First-principles data

crystal, symmetry, system, method, remark, result
O interstitial in amorphous InGaZnO4 (cooling rate 270 K/ps), -, "at a site where it rests at charge 0 as a peroxide ion, with O bonded to Ga at 1.84 Å, Zn at 2.01 Å, and O bonded to In at 2.13 Å", HSE06 (relaxed in HSE06), "a learned potential made the glass; not checked against measurements, and a related check on crystals missed; one site in one model", charge-state transition level (0/2-) referenced to the VBM 1.38 eV
2H-WS2, "P6_3/mmc, No. 194", Ti_W, DD-RSH-CAM, less sure for a partly filled d or f shell; this method missed its lab check, charge-state transition level (0/-) referenced to the VBM 0.28 eV; charge-state transition level (0/-) under the CBM 1.33 eV; charge-state transition level (-/2-) referenced to the VBM 0.84 eV; charge-state transition level (-/2-) under the CBM 0.78 eV
bromellite (BeO), -, Ge_Be, G0W0@r2SCAN + r2SCAN relaxation energies, an unsure finite-size correction; a charge may not be stable; the host's gap may be too narrow; not converged with the cell's size; not checked against measurements, charge-state transition level (2+/+) referenced to the VBM 5.94 eV; charge-state transition level (2-/3-) referenced to the VBM 9.34 eV
zinc-blende GeSi, F-43m, Mn on Ge's site, r2SCAN with HSE06 band edges, less sure for a partly filled d or f shell; this method missed its lab check, charge-state transition level (0/-) referenced to the VBM 0.57 eV; charge-state transition level (0/-) under the CBM 0.52 eV
CN_Se defect in free-standing single-layer 2H-WSe2, -, -, dielectric-dependent range-separated hybrid r2SCAN, such values missed their lab check, charge-state transition level (+/0) referenced to the VBM 1.02 eV; charge-state transition level (+/0) under the CBM 1.56 eV; ε(+1/0) vs. vacuum -4.75 eV; charge-state transition level (0/-) referenced to the VBM 1.94 eV; charge-state transition level (0/-) under the CBM 0.63 eV; ε(0/-1) vs. vacuum -3.82 eV
β-Ga2O3, -, "Fe_Ga, in its lowest form at each charge", DFT-r2SCAN, the spin is unsure; not checked against measurements, charge-state transition level (+/0) referenced to the VBM 0.49 eV; pressure coefficient of ε(+1/0) − EV 18 meV/GPa; pressure derivative of the (+1/0) level depth below the conduction-band minimum 27 meV/GPa
GeSi3, "P-4m2, No. 115", "Pd_Si, an ordered alloy, on the 1c site with 4 Si neighbours at a mean 2.36 Å", DD-RSH-CAM, less sure for a partly filled d or f shell; this method missed its lab check, charge-state transition level (+/0) referenced to the VBM 0.20 eV; charge-state transition level (+/0) under the CBM 0.69 eV; charge-state transition level (0/-) referenced to the VBM 0.67 eV; charge-state transition level (0/-) under the CBM 0.22 eV
zincblende CdS, -, Sb_S, DD-RSH-CAM, an unsure finite-size correction; this method missed its lab check, charge-state transition level (5+/3+) referenced to the VBM 0.45 eV; charge-state transition level (5+/3+) under the CBM 2.23 eV